Simulation summary

K$_{3}$BiCd$_{2}$O$_{6}$ (space group #12) by r²SCAN => B$_{0}$ 84 GPa
2H-CuScO2 (space group P63/mmc) by an optimally tuned hybrid (PBE-based, with a spin-orbit correction) => theoretical lowest direct band gap minus fundamental band gap from the optimally tuned hybrid 0.07 eV
ordered In$_{0.5}$Ga$_{1.5}$O$_{3}$ (space group #8) by r²SCAN => depth of the in-gap state of the self-trapped hole 2.02 eV, self-trapping energy E$_{ST}$ of a hole 0.81 eV
InSnCl3 (space group R-3) by vdW-DF-cx => volume per atom 30.2 Å^3/atom